DFT results

Ga5Al2As5Sb2 [Cm], neutral Sb vacancy (V_{Sb}) (next to 4 Ga), 42-atom cell | r2SCAN meta-GGA (remark: doubtful: the moment doesn't fit the electron count, so bands are partly filled on this k-mesh) | net μ_spin per cell: 0.513 μ_B | largest local magnetic moment (spin contribution): 0.056 μ_B
LiCaN [P42/mmc], neutral Ca vacancy (V_{Ca}), 24-atom cell | PBEsol+SOC (remark: doubtful) | net μ_spin per cell: 2 μ_B
La2S3 (lanthanum sulfide) [C2/m], neutral S vacancy (V_{S}) (site 2 of 2), 30-atom cell | r²SCAN+D3(BJ) (remark: doubtful: the moment doesn't fit the electron count, so bands are partly filled on this k-mesh) | net μ_spin per cell: 1.534 μ_B | largest local magnetic moment (spin contribution): 0.106 μ_B
MgCd5Te6 [P2], Cd-site Bi (Bi_{Cd}) (site 3 of 3), 1 in 10 | HSE06 hybrid DFT (remark: doubtful) | net μ_spin per cell: 0.250 μ_B | largest local magnetic moment (spin contribution): 0.065 μ_B